First-principles data

rev-vdW-DF2 predicts that the band of the Si-O stretch of OH bonded to Si (mixed with the bend of OH bonded to Si; the lower in wavenumber of 2 such; 2 modes per cell) at the reacting site after the step O-SiH2I* + H2O → O-SiH2(OH)* + HI (earlier: SiH2I2 binds at O-H and loses I as HI) on OH-terminated α-cristobalite SiO$_2$(101) with 4.9 single Si-OH groups per nm² (1.6 nm² cell) (remark: not checked against measurements; the product may have lower forms) has an infrared band strength per cell for out-of-plane polarisation of 61 km/mol.